First-principles data

titanium molybdenum nitride Ti$_{2}$MoN$_{3}$ (#164), at 5 GPa; SCAN; atomic volume: 9.5 A^3/atom
Ti$_{2}$CN (#166), +2.4% uniaxial strain along [1-100]; DFT-PBE; atomic volume: 10.0 A^3/atom
Ti$_{5}$C$_{2}$N$_{3}$ (#139), -3% uniaxial strain along [001]; DFT-PBE; atomic volume: 9.6 A^3/atom
lead zirconium hafnium oxide Pb$_{2}$ZrHfO$_{6}$ (#160); SevenNet-l3i5 (machine-learned potential); atomic volume: 15.0 A^3/atom
Ga2PAs (P3m1); DFT (LDA); atomic volume: 21.2 A^3/atom
barium lead titanium oxide BaPbTi$_{2}$O$_{6}$ (#25); DFT-PBE; atomic volume: 14.0 A^3/atom
tin tungsten oxide SnWO$_{5}$ (#31), +1.5% uniaxial strain along [100]; PET-OMat-S (machine-learned potential) (remark: doubtful); atomic volume: 14.6 A^3/atom
SiSn (#160); GFN1-xTB (tight binding); atomic volume: 27.5 A^3/atom